Calculated properties

CuMo4 (#87) by PET-OMat-S (machine-learned potential) -> GH 60.03 GPa, VRH Young's modulus 164.6 GPa, C11 297.2 GPa, C12 151.8 GPa, C13 173.3 GPa, C33 321.5 GPa
O2Ru2S4Sr (#5) by hybrid DFT (HSE06) -> calculated bandgap energy 0.00 eV